Computed values

Compound & Symmetry & Case & Method & Cutoff frequency for 50% of the phonon heat transport in 100 nm grains [1/cm] & Cutoff frequency for 90% of the phonon heat transport in 100 nm grains [1/cm] \\
\hline
ullmannite-type IrSbSe & P213 & at 600 K & r2SCAN & 68 & 131 \\
orthorhombic YCrTiO$_{5}$ & Pbam & T/K = 600 & r2SCAN+U & 87 & 393 \\
AsP5 & Cm & at 300 K & r2SCAN+rVV10 & 96 & 197 \\
VOF3 & P21/c & at 300 K & r2SCAN+rVV10 & 72 & 255 \\
Cu2HfTe2Se & C2/m & at 300 K & r2SCAN & 37 & 77 \\
Zr2Pt2InSb & I-42d & at 600 K & r2SCAN & 70 & 147 \\
chlorosodalite (Na$_{4}$Al$_{3}$Si$_{3}$O$_{12}$Cl) & - & T/K = 300 & r2SCAN & 62 & 299 \\
monoclinic NiTaO$_{4}$ & P2/c & T/K = 600 & r2SCAN+U & 82 & 323 \\
monoclinic Zn$_{2}$P$_{2}$S$_{7}$ & C2 & T/K = 300 & r2SCAN & 49 & 78 \\
rhombohedral Al$_{2}$S$_{3}$ (aluminium sulphide) & R-3c & T/K = 300 & r2SCAN & 140 & 289 \\
Rb2AgSb & Cmcm & at 300 K & r2SCAN+rVV10 & 28 & 82 \\
Mg2V2O7 & C2/c & at 600 K & r2SCAN & 122 & 386 \\
tetragonal MgCoGaO$_{4}$ & P4$_{1}$22 & T/K = 600 & r2SCAN+U & 124 & 271 \\
Ce3ZnAlS7 & P63 & at 600 K & r2SCAN & 39 & 109 \\
HgGa4As4S & R3m & at 600 K & r2SCAN & 81 & 151 \\
triclinic Y$_{2}$CuGe$_{4}$O$_{12}$ & P-1 & T/K = 300 & r2SCAN & 73 & 247 \\
monoclinic GdY$_{15}$O$_{24}$ & C2 & T/K = 600 & r2SCAN & 69 & 172 \\
monoclinic NiC$_{2}$O$_{4}$ (nickelous oxalate) & P2$_{1}$/c & T/K = 300 & r2SCAN+U & 106 & 225 \\
monoclinic Lu$_{2}$WO$_{6}$ & P2/c & T/K = 300 & r2SCAN & 65 & 166 \\
orthorhombic InAlO$_{3}$ & Pnma & T/K = 300 & r2SCAN & 89 & 399 \\
rhombohedral Sc$_{2}$Se$_{3}$ (scandium sesquiselenide) & R-3m & T/K = 300 & r2SCAN+rVV10 & 71 & 119 \\
orthorhombic Y$_{2}$Se$_{2}$S & Cmcm & T/K = 300 & r2SCAN & 92 & 223 \\
orthorhombic NbO$_{2}$I & Pnma & T/K = 600 & r2SCAN+rVV10 & 86 & 713 \\
trigonal NaMnCrF$_{6}$ & P321 & T/K = 300 & r2SCAN+U & 48 & 154 \\
Sr2FeO3 & Immm & at 300 K & r2SCAN+U & 103 & 254 \\
BaIn2O4 & P21/m & at 300 K & r2SCAN & 77 & 210 \\
hexagonal Dy$_{3}$NiGaS$_{7}$ & P6$_{3}$ & T/K = 300 & r2SCAN & 43 & 108 \\
tetragonal CdIn$_{2}$GeN$_{4}$ & I-42m & T/K = 300 & r2SCAN & 86 & 168 \\
Ba3Mn2S7 & I4/mmm & at 300 K & r2SCAN & 59 & 196 \\
rhombohedral ZnMnTeSe & R3m & T/K = 300 & r2SCAN+rVV10 & 50 & 103 \\
trigonal Sr$_{3}$Al$_{3}$Ge$_{2}$SbO$_{14}$ & P321 & T/K = 600 & r2SCAN & 73 & 376 \\
rhombohedral NiScF$_{6}$ & R-3 & T/K = 300 & r2SCAN+U & 86 & 340 \\